CH3SiNO [Pnma]
functional: r²SCAN+D3(BJ)
remark: without LO-TO splitting
top optical phonon: 2369 cm⁻¹

Cr3CuPt4 [P4/mmm]
functional: SevenNet-l3i5 (machine-learned potential)
remark: not the ground state; without LO-TO splitting
top optical phonon: 303 cm⁻¹